ωB97X-D3(BJ) run on intermediate of the gas-phase silylation WH2Cp2 + SiH4 → WH2(SiH3)Cp + CpH, singlet, of the bonds the reaction breaks or makes it has only W-C (old) and W-Si (new) finished: d(H–C) for the bond formed by the reaction = 2.37 Å, Mayer bond order of the H–C bond formed in the reaction = 0.06
DD-PBE0 on HSE06 geometries run on HfZrO4 (Pc), vacancy of Zr, polar orthorhombic phase, Hf and Zr in alternate (001) planes, charge -3, spin 1/2, about C1 symmetry, nucleus: O with 2 Hf at 2.16 to 2.28 Å, 2 Zr at 2.17 to 2.28 Å and 1 O at 2.20 Å, 2.2 Å from the atom with the most spin (remark: this charge is never the stable one) finished: a_iso(¹⁷O) = -50.9 MHz, electron–nuclear dipolar coupling constant T for ¹⁷O (A∥ = A_iso + 2T) = -30.1 MHz, CQ(¹⁷O) = -2.48 MHz, spin density integrated over the atom's Voronoi cell = 0.177 electrons
r²SCAN+rVV10 run on 3-hexyne adsorbed on amorphous HfO2 with 6.7 OH per nm², undissociated, 0.84 molecules/nm² (remark: one small patch, and a learned potential made the glass) finished: shortest C_ads–Hf_surf bond distance = 2.99 Å
CCSD(T)//ωB97X-D3(BJ) run on gaseous Cr(CO)2, name: dicarbonylchromium (remark: not checked against measurements; lacks the spin-orbit correction) finished: E(neutral) − E(anion) with both at the neutral equilibrium geometry = 0.69 eV
r²SCAN+rVV10 run on Y-doped wurtzite AlN with Y on 8.33% of cation sites, cell and ions relaxed to zero stress, single Al44Y4N48 SQS cell finished: density ρ = 3.516 g/cm³, effective polar phonon frequency perpendicular to c = 637 1/cm, effective polar phonon frequency parallel to c = 567 1/cm
optB88-vdW on rev-vdW-DF2 geometries run on bare monoclinic ZrO2(-111) substrate, ordered monolayer of the sulfonic acid C18H38O3S (R-SO3H → RSO3* + H*, R = octadecyl, H* on a surface anion), grafting density 4.51 molecules/nm², 2 per simulation cell (remark: this kind of calculation missed its lab check; such changes were mostly too negative) finished: work function change upon coating (vacuum level shift, no band bending) = -0.39 eV
CCSD(T)//ωB97X-D3(BJ) run on gaseous PHBr2, name: dibromophosphine (remark: not checked against measurements) finished: IP_ad = 9.41 eV, E(neutral) − E(anion) with both at the neutral equilibrium geometry = 0.06 eV, EA_ad = 1.61 eV
r²SCAN-D4//ωB97X-D3(BJ) run on gas-phase ion-pair formation e⁻ + Rh(NMe2)2 → Rh(NMe2)⁺ + NMe2⁻ + e⁻ (remark: not checked against measurements; a ground state's spin is unsure) finished: 0 K thermochemical threshold energy = 9.05 eV
r²SCAN + T-matrix and Boltzmann transport run on wurtzite BeO (P63mc), Zn on Be's site, charge -2, no free-carrier scattering, 1e20 defects/cm³ (remark: this method missed its lab check on dopants that give free carriers; the defect's scattering is probably a little low) finished: lattice thermal conductivity perpendicular to the c axis at 300 K = 103 W m⁻¹ K⁻¹, c-axis lattice thermal conductivity κL at 300 K = 107 W m⁻¹ K⁻¹
ωB97M-V//ωB97X-D3(BJ) run on the gas-phase dissociative ionization e⁻ + SiMe3 → SiMe2⁺ + CH3 + 2 e⁻ (remark: not checked against measurements) finished: 0 K thermochemical threshold energy = 10.32 eV
harmonic transition-state theory on RPBE//rev-vdW-DF2 run on the reaction Ti(C2H4)Cl3* → TiCl3* + C2H4* on Al-terminated Al3Ti(110) finished: log10 k_fwd (s⁻¹) at 200 °C = 7.9, log10 k_fwd (s⁻¹) at 300 °C = 8.9, log10 k_fwd (s⁻¹) at 400 °C = 9.6, log10 of the site-normalized backward rate constant in s⁻¹ at unit coverages, 300 °C = 11.8
r2SCAN run on β-phase Ga2O3 (C2/m) at a doping level of 3.2×10²¹ cm⁻³ (La substituting for 8.33% of the Ga atoms), ordered neutral dopants, site CN = 6 (O neighbors), undoped-host lattice (r2SCAN), w/o SOC (remark: the same calculation in HSE06 missed its lab check; other states lie between the host-like edges) finished: computed doped-minus-undoped band gap difference using the host-like band edges = 0.386 eV
r²SCAN+rVV10 run on clean (0001) facet of Ru, reaction Hf(NMe2)4 → Hf(NMe2)3* + NMe2* (Hf(NMe2)4 = tetrakis(dimethylamido)hafnium) at a full inhibitor layer of acetylacetone (enol) (bound by Hacac → C5H7O2* + ½ H2; 2.5 per nm²), in-plane cell area 1.57 nm² (remark: not checked against measurements; other bonds change too; the inhibitors move aside, over an unknown barrier) finished: reaction energy from the separated reactants to the adsorbed products = -1.10 eV
r²SCAN+rVV10 run on bare RuAl(110), surface Ru atom (bonded to H, 6 Al and 4 Ru, and to C of the adsorbate; 0.1 Å above the adsorbate-free surface's top heavy atom; one of 2 alike) beside intact adsorbed Sn(NMe2)4, coverage 1.00 per nm² (remark: partly dissociated, with a bond stretched by over 18%; at best metastable, as a reacted form is lower) finished: bond length d(Ru-H) = 1.92 Å, shortest Ru-Al bond distance = 2.55 Å, maximum bond distance r_max(Ru–Al) = 2.63 Å, minimum bond distance r_min(Ru–Ru) = 2.89 Å, longest Ru-Ru bond distance = 3.02 Å, surface–adsorbate Ru–C bond length = 2.51 Å
TASK run on an O vacancy near the interface of SiO2 on 4H-SiC(1-100), 1.2 Å into the amorphous SiO2 from interface 2, at a site bonded to 2 Si (remark: one site in one model; the defect moves or rebonds away from this site; the same calculation in HSE06 missed its lab check) finished: Et − Ev (0/-2), 4H-SiC = 2.08 eV
r²SCAN-D4//ωB97X-D3(BJ) run on gas-phase ion-pair formation e⁻ + Zr(NH2)2(NMe2) → Zr(NH2)2⁺ + NMe2⁻ + e⁻ (remark: not checked against measurements) finished: 0 K thermochemical threshold energy = 9.40 eV
ωB97M-V//ωB97X-D3(BJ) run on the gas-phase dissociation SiCl2(OH)2⁻ → SiCl2(OH)⁻ + OH (remark: not checked against measurements) finished: 0 K dissociation energy = 3.09 eV
transition-state theory on RPBE//r²SCAN+rVV10 run on amorphous HfF4, ligand transfer F* + HCl → Cl* + HF, which hands Cl to a top Hf atom (originally bonded to 6 F), 1.39 nm² slab cell (remark: r2SCAN+rVV10 missed its lab check on barriers; one site of one small amorphous model; the products lie above the transition state) finished: log10 r (r in s⁻¹ per free site) from the gas phase at 1 Torr, 150 °C = -4.3, log10 r (r in s⁻¹ per free site) from the gas phase at 1 Torr, 250 °C = -3.0, log10 r (r in s⁻¹ per free site) from the gas phase at 1 Torr, 350 °C = -2.2
LAK on r²SCAN geometries run on amorphous indium gallium zinc oxide with an atomic ratio of In:Ga:Zn = 3:1:1, Ga atom (neighbours O at 1.86, 1.90, 1.97 and 2.03 Å; H at 1.67 Å; nearest metal Zn at 2.94 Å; 1.67 Å from the defect) at an O vacancy holding two H (charge +2; as one H on metal and a hydroxyl; the missing O was bonded to 3 In and 1 Ga; nearest metals Ga at 1.7 Å, In at 2.3 Å, In at 2.6 Å, In at 2.9 Å and In at 3.3 Å) (remark: such values missed their lab check; a learned potential made the glass) finished: nuclear quadrupole coupling constant C_Q of ⁷¹Ga = -8.1 MHz, EFG asymmetry parameter η = 0.21
LDA on r²SCAN+rVV10 geometries run on polar o-phase (Pca21) ZrO2 (001) film with 6 layers of metal ions and vacuum on both sides, polar c direction, each 53 Å² 1×2 cell carrying 2 OH⁻ on its positive polar surface and as many H⁺ on its negative one, with 1 Ge in place of Zr in the outermost cation plane on the positive side (remark: not checked against measurements) finished: reaction energy for Ge doping that consumes rutile GeO2 and yields monoclinic ZrO2 = -0.322 eV per Ge
r2SCAN run on Y-doped wurtzite Ga0.75Sc0.25N with Y on 12.5% of cation sites, single-domain, fully relaxed Ga30Sc12Y6N48 supercell, one special quasi-random structure (remark: not checked against measurements) finished: elastic modulus C11 = 255 GPa, elastic modulus C12 = 138 GPa, elastic modulus C13 = 119 GPa, elastic modulus C33 = 200 GPa, elastic modulus C44 = 76 GPa
B3LYP-D4/C-PCM run on Si–Si cleavage step in silicon wet etching by aqueous HF with H3O⁺ (cluster model Si(OH)3-SiH3), 3 additional explicit water molecules, 1 M preassociated etchant, associative pathway (remark: this method missed its lab check) finished: ΔG(lower → upper point) at T = 25 °C using the barrier-determining pair from ωB97M-V = 112.4 kJ/mol
harmonic transition-state theory on optB88-vdW//rev-vdW-DF2 run on N(CH3)2 ligand detachment from Ti(N(CH3)2)(NH3)* to give Ti(NH3)* and N(CH3)2* on the N/Ti termination of TiN(100) (remark: the same calculation in rev-vdW-DF2 missed its lab check on barriers; only an estimate, as no saddle converged) finished: log10 k_fwd (s⁻¹) at 200 °C = 0.0, log10 k_fwd (s⁻¹) at 300 °C = 2.5, log10 k_fwd (s⁻¹) at 400 °C = 4.2, log10 of the site-normalized backward rate constant in s⁻¹ at unit coverages, 300 °C = 13.1
PBEsol on HSE06 geometries run on alpha-aluminum(III) oxide (R-3c), point defect Vac(Al), charge 0, spin 3/2, about C3 symmetry, nucleus: Al with 6 O at 1.84 to 1.99 Å, 1.87 Å from the atom with the most spin, mean of 3 alike (remark: the ground state is unsure) finished: aluminum-27 nuclear quadrupole coupling eQV_zz/h = -1.94 MHz, spin density integrated over the atom's Voronoi cell = -0.003 electrons